compound, symmetry, case, theory, remark, surface energy σ [J/m2]
Sn3Se4, C2/m, "(110) surface, 3.8 Å film", r2SCAN+D3(BJ)-ATM, -, 0.40
magnesium lead tin selenide MgPb2SnSe4, C2/m, "(010) surface plane, 8.3 Å film", DFT-r2SCAN, -, 0.27
Ca2MgPAs(100) surface, Cmc21, 8.4 Å film, DFT-r2SCAN, -, 1.09
lead tin sulfide PbSnS2, C2/m, "(010) surface plane, 16.4 Å film", WC, doubtful: it includes the strain energy of another functional's geometry, 0.56
iridium rhodium germanide IrRhGe4, I41/amd, "(110) surface plane, 8.3 Å film", r2SCAN+SOC, -, 1.11
Ca-Mg compound Ca5Mg, P4/mmm, "(110) surface plane, 8.4 Å film", MEAM (force field), -, 0.48
Ti-Mn-Cu compound Ti5Mn4Cu, P4/mmm, "(101) surface plane, 11.6 Å film", DFT-PBEsol, -, 2.59
FrNa2AsS4(100) surface, I-42m, 7.2 Å film, r2SCAN+D3(BJ), -, 0.34